Computed values

According to r2SCAN+rVV10, Li5SrMgBi2Sb [#160] has an energy of formation of -0.75 eV per atom. At the r²SCAN level, LaLu(BO3)2 [#2] shows an energy of formation of -3.31 eV per atom.